According to PBE+D3(BJ), Li₂PNbS₆ (space group R3) (remark: doubtful) has a direction-averaged hole mass m_h (harmonic mean) of 1.033 m_0. At the AM05 level, ordered Sc₀.₇₅Al₀.₂₅N (space group Pmmm) (remark: without LO-TO splitting) shows a maximum zone-center phonon frequency (no LO-TO splitting) of 680 cm-1. At the PBE level, cubic SrZrO3 (space group Pm-3m) (remark: doubtful: it includes the strain energy of another functional's geometry) shows an energy difference ΔE with respect to the Cmcm phase of 44.68 meV/atom. At the PET-MAD-S 1.6 (machine-learned potential) level, CuZnGaSb₂ (space group Pmmm) shows a min. optical phonon freq. at Γ (imag. as negative) of -35.05 cm-1. At the r²SCAN level, ordered Cd₀.₇₅Zn₀.₂₅S (space group Cm) shows a lattice constant a of 15.06 angstrom, a cell length b of 4.060 angstrom, a lattice parameter c of 7.065 angstrom, a ρ of 4.613 g/cc, a mean nearest-neighbour (NN) spacing of 2.441 angstrom and a conventional unit-cell parameter β of 117.8 degrees. According to WC, Mn (space group Im-3m) (remark: not the ground state) has a magnetic moment of 0.74 μB/atom. At the PBE level, PbCdTe₂ (space group P3m1) shows an electron effective mass m* of 0.33 m_0. At the rSCAN level, CuAgO (space group F-43m) (remark: doubtful) shows a density of states N(E) averaged over approximately E_F ± 0.2 eV of 0.625 states/eV per atom. According to PBEsol, Mg2ZnO3 (space group C2/m) (C2/m order with 50% unlike pairs) has a V/N of 9.5 Å³ per atom. According to r²SCAN, ordered Mo₀.₂₅W₀.₇₅Te₂ (space group Imm2) (uniaxial strain ε = -0.75% along [001]) has a direction-averaged hole mass m_h (harmonic mean) of 0.516 m_0. At the PBEsol level, Ba₂PbZrO₆ (space group P4/mmm) shows an electron effective mass m* of 0.30 m_0. According to PBE, Mn₃Fe₃Sn₂N₂ (space group P-4m2) has a lattice constant a of 3.909 angstrom, a lattice parameter c of 7.843 angstrom, a ρ of 8.281 g/cc and a mean nearest-neighbour (NN) spacing of 2.116 angstrom. According to PBE, Li₂MnSnS₄ (space group I-42m) (remark: doubtful) has an electron effective mass m* of 0.80 m_0. At the PBE level, Mo₃C (space group Cmcm) (at 6 GPa) shows a lattice constant a of 2.970 angstrom, a cell length b of 9.241 angstrom, a lattice parameter c of 7.395 angstrom, a ρ of 9.811 g/cc, a mean nearest-neighbour (NN) spacing of 2.212 angstrom and an average of the 2 shortest interatomic distances from the Mo site of 2.219 angstrom. At the AM05+U level, MgMnS₂ (space group P-4m2) shows a largest atomic spin magnetic moment of 4.546 μ_B. In experiments on unstrained AsI3 (R-3), the band gap is 2.31 eV (90 K, indirect, optical absorption). At the rev-vdW-DF2 level, AsI3 (space group R-3) (+2% uniaxial strain along [1-100]) shows a computed band gap of 1.90 eV. According to PBEsol, Pt₃PdGeSi₃ (space group Pm) (at 16 GPa) has a lattice constant a of 5.471 angstrom, a cell length b of 3.509 angstrom, a lattice parameter c of 5.867 angstrom, a ρ of 12.51 g/cc, a mean nearest-neighbour (NN) spacing of 2.402 angstrom and an average of the 6 shortest interatomic distances from the Pd site of 2.468 angstrom. According to r²SCAN, Zr₂WTiSi₄ (space group Pm) (uniaxial strain ε = -1.6% along [100]) has a V/N of 15.8 Å³ per atom. At the PBE level, Lu₃NiGa₁₀ (space group Cm) shows a lattice constant a of 15.55 angstrom, a cell length b of 4.169 angstrom, a lattice parameter c of 9.871 angstrom and a conventional unit-cell parameter β of 127.0 degrees. According to GFN1-xTB (tight binding), ordered PtS₀.₅Se₁.₅ (space group Pm) (remark: doubtful: it relaxed to a cell whose proportions differ from the given one's by over 8%) has a computed band gap of 0.00 eV. At the PBE level, Pb₂MgSeTe₂ (space group P-3m1) shows a min. optical phonon freq. at Γ (imag. as negative) of 44.77 cm-1. According to r²SCAN, La3Rh2 (space group R-3) has a formation energy from the elements of -0.70 eV per atom. At the LDA level, CuSbF₄ (space group Cmmm) (at 3 GPa) (remark: doubtful) shows a density of states N(E) averaged over approximately E_F ± 0.2 eV of 0.504 states/eV per atom. At the r²SCAN level, NaLaSn2O6 (space group Fm-3m) shows an electron effective mass m* of 0.24 m_0.